First-principles data

single Mo atom adsorbed on Ru(0001) / PBEsol (remark: the same calculation in r2SCAN+rVV10 missed its lab check on barriers) / E_d (hopping, easiest direction) 0.594 eV